DFT results

zinc-blende Si0.5Ge0.5, P–vacancy defect pair (P(Ge)–Va(Si)), chemically ordered alloy, most stable configuration at every charge state / r2SCAN (remark: not checked against measurements) / defect relaxation volume for q = 0: -16.6 Å^3 / biaxial strain coefficient of the defect formation energy ((001) plane, tensile positive), lowest value over all orientations, charge state 0: 78 meV/% / biaxial strain coefficient of the defect formation energy ((001) plane, tensile positive), highest value over all orientations, charge state 0: 186 meV/% / strain derivative of the defect formation energy for uniaxial stress along [110] (tensile strain positive), charge state 0, minimum over defect orientations: -3 meV/% / rate of change of the formation energy with uniaxial-stress tensile strain along [110], q = 0, highest value over orientations: 183 meV/%
amorphous HfO2 with 6.7 OH per 100 Å² of surface, inhibitor layer of methoxytrimethylsilane (bound by SiMe3(OMe) + H* → SiC3H9* + CH4O), 1.19 nm² surface unit cell / r2SCAN+rVV10 (remark: this method missed its lab check on layers' densities and losses; one patch of a glass that a learned potential made) / coverage-dependent reaction energy per added molecule (0 to 0.8 molecules per nm²): -0.45 eV / coverage-dependent reaction energy per added molecule (0.8 to 1.7 molecules per nm²): -0.47 eV / coverage-dependent reaction energy per added molecule (1.7 to 2.5 molecules per nm²): -0.17 eV / coverage-dependent reaction energy per added molecule (2.5 to 3.3 molecules per nm²): 0.10 eV
overall reaction MoF6(g) + 3 CH3CH2OH(g) → Mo(s) + 3 CH3CHO(g) + 6 HF(g) / optB88-vdW//rev-vdW-DF2 (remark: this method missed its lab check, putting depositions too far uphill) / reaction energy from total electronic energies: 4.40 eV / reaction free energy at 200 °C with each gas at 1 bar: 0.46 eV / reaction free energy at 300 °C with each gas at 1 bar: -0.26 eV / reaction free energy at 400 °C with each gas at 1 bar: -1.00 eV
F substituting for one Mo atom at a depth of 0.6 Å in Si-terminated Mo3Si(110), optimized geometry has F off its nominal site / RPBE on rescaled rev-vdW-DF2 geometries (remark: the same calculation in rev-vdW-DF2 missed its lab check on pure metals; metastable, as the impurity lies lower away from the site) / substitution energy ΔE_sub (F source: HF gas minus 0.5 H2, Mo sink: solid Mo): 1.88 eV / E_seg (vs. equivalent site 4.1 Å deep, negative when this site is preferred): -1.85 eV
(0001) slab in vacuum with 3 cation layers cleaved from bulk wurtzite ZnO (space group P6_3mc), 2 by 2 cell, the positive face taking up 2 F⁻ and the negative face the same number of H⁺ for every 36 Å² / r2SCAN+rVV10 (remark: not checked against measurements) / surface stress f along the 6.46 Å cell axis (f > 0 for tension): 0.80 N/m / tension-positive surface stress at right angles to the cell's 6.46 Å side: 0.71 N/m / absolute shear surface stress along the 6.46 Å lattice vector: 0.09 N/m
non-crystalline SiO2 with free OH at an areal density of 1.4 nm⁻², etch step (*O)3SiF + HF(g) + HF(g) → (*O)2SiF2 + *OH + HF(g) (HF breaking the Si-O back bond, with a second HF as the proton's relay), reacting Si: initial d(Si-F) = 1.58 Å, d(Si-O) = 1.62, 1.64, 1.66 Å, 1.66 Å bond broken, 1.45 nm² supercell / r2SCAN+rVV10 (remark: one patch of a glass that a learned potential made; one site of one small amorphous model; the surface is metastable, as it has a lower form) / lower limit of the transition-state imaginary vibrational frequency: 570 cm^-1
Al substituting for Si at the Σ9 (221)[1-10] symmetric tilt grain boundary in fluorite CoSi2, solute replacing Si at 0.2 Å from the GB plane, coverage of 1 atom per 1.27 nm² / r2SCAN (remark: not checked against measurements) / impurity segregation energy with respect to a substitutional lattice site in bulk CoSi2 (negative if bound): 0.04 eV
the gas-phase reaction V(NMe2)4 → VH(NMe2)3 + MeN=CH2 / ωB97M(2)//PBE0-D3(BJ) (remark: not checked against measurements) / ΔH‡_298K for a single step: 197.1 kJ/mol
bare (111)-oriented iridium surface, B atom (in BCl2; bonded to 2 Cl, and to 2 Ir of the surface) of the adsorbed product of the step BCl3 → BCl2* + Cl*, at a coverage of 0.98/nm² / r2SCAN ΔSCF on r2SCAN+rVV10 geometries (remark: not checked against measurements; the product may have lower forms) / XPS chemical shift of B 1s vs. B bonded to 3 Cl in BCl3(g) (adsorbate-free surface work function added): -4.53 eV / initial-state component of the B 1s XPS chemical shift with respect to B coordinated by 3 Cl in gaseous BCl3, after addition of the adsorbate-free substrate's work function: -1.03 eV / core-hole screening part of ΔEB(B 1s) relative to B coordinated by 3 Cl in BCl3(g), with the adsorbate-free work function Φ added: -3.50 eV
Si–Ge oxidation by HO2⁻(aq) in SiGe modeled as the SiH2F-GeH3 cluster, 3 additional explicit waters, etchant concentration 1 mol L⁻¹, via a stepwise oxidation mechanism, not the lowest route located / ωB97M-V/C-PCM//B3LYP-D4 (remark: this method missed its lab check; rough, as a constrained structure stands in for a saddle; ωB97M-V's barriers for Ge and SiGe are far above those from measured etch rates) / overall free-energy barrier ΔG‡ (25 °C, largest climb from the reactants or any earlier minimum): 64.4 kJ/mol
the aqueous cleavage of the Si-H bond of SiH(SiH3)2-H (a cluster model of silicon) by H3PO4, 3 further explicit waters, etchant at 1 mol/L, direct path with no adduct / ωB97M-V/C-PCM//B3LYP-D4 (remark: this method missed its lab check) / overall free-energy barrier ΔG‡ (25 °C, largest climb from the reactants or any earlier minimum): 123.8 kJ/mol / log10 of the per-bond transition state theory rate in s⁻¹ at 25 °C in 1 M etchant: -8.9
4H-CSi in P63mc, substitutional Zn on the Si site (Zn(Si)), 4H host, h site of the Si sublattice, +1 charge state, spin-3/2, near-C3v symmetry / DD-PBE0 on HSE06 geometries (remark: such values missed their lab check; not corrected for spin contamination; values under 150 MHz may be the supercell's) / axial ZFS DSS from the spin-spin interaction alone: 84 MHz / magnitude of the transverse zero-field splitting from dipolar spin-spin coupling alone: 0.00 MHz
TiF4* + SiCl3* -> TiF3* + SiCl3F* on Si-terminated C54-TiSi2 (111) / RPBE//rev-vdW-DF2 (remark: this method puts whole depositions too far uphill) / ΔE_rxn (species adsorbed separately): 0.17 eV
In-Zn-O in the amorphous phase (In:Zn at. ratio 1:5), Zn atom (bonded to 3 O; 2.44 Å from the defect) at interstitial H (charge -1; as a hydroxyl; nearest metals Zn at 2.3 Å, Zn at 2.4 Å, Zn at 2.4 Å, Zn at 2.5 Å and In at 2.8 Å) / LAK on r2SCAN geometries (remark: such values missed their lab check; a learned potential made the glass; it may ionize in a larger cell; metals trap two of the electrons, and in HSE06 such forms are almost never as stable as charge +1) / ⁶⁷Zn NQCC (C_Q): 47.7 MHz
α-PbO2-type TiO2 with 2 Y substituted for Ti and 1 O vacancy per 12 formula units, fully optimized lattice, most stable atomic arrangement found / LDA (remark: the same calculation in r2SCAN+rVV10 missed its lab check; the rutile cell can't hold a distortion that may lower it; the α-PbO2-type cell is partly reconstructed; these methods wrongly put other TiO2 phases below rutile; the α-PbO2-type cell's phonons weren't tested) / energy relative to rutile: -86.1 meV per formula unit
Si-I, Ge–Cr defect pair (Ge(Si)–Cr(i)), charge +1, spin 5/2, about C2v symmetry, nucleus: Si with 3 Si at 2.33 to 2.41 Å, 1 Ge at 2.46 Å and 1 Cr at 2.49 Å, 2.49 Å from the atom with the most spin, mean of 2 alike / DD-PBE0 on HSE06 geometries / net spin within the atom's Voronoi cell: 0.106 electrons
GaInO4Zn in P2/m, N–Si defect pair (N(O)–Si(Ga)), Ga and Zn ordered in rows, charge +1, C1 symmetry, local vibrational mode: the highest of 4, mainly a stretch of O-Si / r2SCAN / squared amplitude of the normalised mass-weighted eigenvector on one O atom at a distance of 1.64 Å from the defect Si: 0.49 / fraction of the mode's kinetic energy localized on the defect's Si atom: 0.41 / squared amplitude of the normalised mass-weighted eigenvector on one O atom at a distance of 1.67 Å from the defect Si: 0.05
bare Ge(100), with buckled dimers (p(2×2)), reaction SiH2Cl2 → SiH2Cl* + Cl*, 1.28 nm² cell / HSE06-D3(BJ)//r2SCAN+rVV10 (remark: not checked against measurements) / final-state energy with products adsorbed, relative to reactants at infinite separation: -1.53 eV
reaction COH* → OH* + C* on the Si-terminated tetragonal WSi2(112) surface / harmonic transition-state theory on RPBE//rev-vdW-DF2 (remark: the surface itself rearranges) / log10 kf(200 °C) in s⁻¹: 1.4 / log10 kf(300 °C) in s⁻¹: 3.4 / log10 kf(400 °C) in s⁻¹: 4.8 / log₁₀(k_−1/s⁻¹), reverse step, per site with θ = 1 for each reacting adsorbate, T = 300 °C: -6.9
sublimation 1/2 Ga2(C7H10F6NO2)2(Me)4(s) → GaC9F6H16NO2(g) (C7H10F6NO2 has SMILES COCCNCC([O-])(C(F)(F)F)C(F)(F)F), hypothetical P21/c molecular crystal with 2 formula units in the primitive cell, packing taken from the In analog / r2SCAN-D4//rev-vdW-DF2 (remark: the same calculation in rev-vdW-DF2 missed its lab check on differences between like compounds; the molecule's bonds changed as the crystal relaxed, so its structure may be wrong; the molecule's bonding changes as it leaves the crystal) / static sublimation energy without vibrational contributions: 106.8 kJ/mol / enthalpy of sublimation at 298 K, estimated as the static sublimation energy minus 2RT: 101.9 kJ/mol
bare TiN(100), reaction Mo(NMe2)4 → C8H23MoN4* + H* (by C-H scission, on the surface's metal atoms; Mo(NMe2)4 = tetrakis(dimethylamido)molybdenum) at a full inhibitor layer of acetic acid (bound by AcOH → C2H3O2* + ½ H2; 5.6 per nm²), 1.78 nm² cell / r2SCAN+rVV10 (remark: not checked against measurements; from a constrained structure, not a true saddle) / transition-state level, with the zero of energy at the separated reactants: 2.83 eV / ΔE‡ shift of the TS level by the inhibitor (inhibited − uninhibited, best site on each): 5.80 eV
gas-phase dissociation Me2C=CH2 → CH3C(CH2)2 + H, parent molecule: isobutene / B2GP-PLYP-D3(BJ)//ωB97X-D3(BJ) (remark: not checked against measurements) / 0 K bond dissociation energy: 3.71 eV
pre-reaction complex of the gas-phase oxidative addition PtCl2(CO) + SiH2Cl2 → PtH(SiHCl2)Cl2(CO), spin singlet / ωB97X-D3(BJ) / silicon–hydrogen distance for the bond that the reaction cleaves: 1.46 Å / Si-H Mayer bond order (bond broken by the reaction): 0.95 / Pt-Si bond distance (bond that forms during the reaction): 3.62 Å / MBO of the Pt–Si bond that forms in the reaction: 0.00 / Pt-H bond distance (bond that forms during the reaction): 3.93 Å / MBO of the Pt–H bond that forms in the reaction: 0.00
Ga3Nb5 in I4/mcm, geometry optimized at the r²SCAN level / HSE06 + Boltzmann transport with a constant relaxation time (remark: the same calculation in r2SCAN missed its lab check on Hall coefficients for a constant mean free path; a component's sign depends on the scattering that is assumed; may not be converged; so anisotropic that a polycrystal's value can lie far from the mean) / ordinary low-field Hall coefficient RH for B ∥ a at 295 K (negative for electrons): 3.14 ×10⁻¹⁰ m³/C / weak-field ordinary Hall constant at 295 K for a c-axis field (positive if hole-like): 2.92 ×10⁻¹⁰ m³/C / directional mean of the ordinary Hall coefficient for ωcτ ≪ 1 at 295 K (RH < 0 for electrons): 3.07 ×10⁻¹⁰ m³/C